Computed values

We ran PBEsol on a neutral carbon self-interstitial in WMoCSi [P3m1] (pure-element reservoirs, 36-atom supercell) and found that its defect formation enthalpy ΔH_f is 1.54 eV. When a neutral sulfur vacancy (site 1 of 4) in NbW₂SnS₈ [P-6m2] (pure-element reservoirs, 36-atom supercell) is calculated with LAK (remark: doubtful: it includes the strain energy of another functional's geometry), the defect formation enthalpy ΔH_f is 3.50 eV. When a neutral As interstitial in ScInAlAs3 [P3m1] (24-atom cell, from the pure elements) is calculated with PW91 (remark: doubtful: it includes the strain energy of another functional's geometry), the defect formation enthalpy ΔH_f is 2.33 eV. When neutral germanium on the sulfur site in Ge₄STe₃ [Cm] (pure-element reservoirs, 32-atom supercell) is calculated with PBE, the defect formation enthalpy ΔH_f is 1.47 eV. When neutral mercury on the zinc site in HgZnSe₂ [R3m] (pure-element reservoirs, 28-atom supercell) is calculated with LDA (remark: doubtful: it includes the strain energy of another functional's geometry), the defect formation enthalpy ΔH_f is 0.62 eV. When a neutral Pt-on-Ga antisite in Zr6PtGa2 [P-62m] (27-atom cell, from the pure elements) is calculated with PBE, the defect formation enthalpy ΔH_f is -0.15 eV. We ran SevenNet-0 (machine-learned potential) on a neutral Co vacancy in Fe4Co3Pd [Im-3m] (32-atom cell, from the pure elements) and found that its defect formation enthalpy ΔH_f is 1.30 eV. We ran SevenNet-l3i5 (machine-learned potential) on neutral indium on the tellurium site (next to 2 Bi, 2 In and 2 Sb) in a sheet of Bi₂InSbTe₃Se₃ (pure-element reservoirs, 20-atom supercell) and found that its defect formation enthalpy ΔH_f is 0.97 eV. When a neutral carbon vacancy (next to 4 Hf and 2 Zr) in Hf₅ZrC₆ [C2/m] (pure-element reservoirs, 24-atom supercell) is calculated with optB88-vdW (remark: doubtful: it includes the strain energy of another functional's geometry), the defect formation enthalpy ΔH_f is 1.90 eV. We ran PBE on a neutral hydrogen interstitial in diamond (C) (pure-element reservoirs, 32-atom supercell) and found that its defect formation enthalpy ΔH_f is 5.03 eV. When a neutral Nb-on-In antisite in Nb2InC MAX phase [P63/mmc] (32-atom cell, from the pure elements) is calculated with r2SCAN (remark: doubtful: it includes the strain energy of another functional's geometry), the defect formation enthalpy ΔH_f is 0.60 eV. We ran PBE on neutral germanium on the tin site in SnGe₂Si₅ [R3m] (pure-element reservoirs, 32-atom supercell) and found that its defect formation enthalpy ΔH_f is -0.44 eV. When a neutral germanium vacancy (next to 3 Fe and 6 Hf) in HfFeGe [P31m] (pure-element reservoirs, 27-atom supercell) is calculated with PBEsol (remark: doubtful), the defect formation enthalpy ΔH_f is 3.56 eV. When a neutral potassium vacancy in C15 KBi₂ (24-atom simulation cell, Bi-rich chemical potentials) is calculated with PET-OMat-S (machine-learned potential), the defect formation enthalpy ΔH_f is 0.32 eV. When a neutral hydrogen vacancy (2-fold site) in BaTiTe₂H₂ [Pmm2] (biaxial ε_∥ = +0.75%, (100) plane in the ordered lattice's basis, cell size 24 atoms, μ_i at pure-element values) is calculated with PET-OMat-S (machine-learned potential), the defect formation enthalpy ΔH_f is -0.32 eV. We ran r2SCAN on a neutral magnesium vacancy in B2 MgTl [Pm-3m] (32-atom simulation cell, Tl-rich chemical potentials) (remark: doubtful: it includes the strain energy of another functional's geometry) and found that its defect formation enthalpy ΔH_f is 0.15 eV.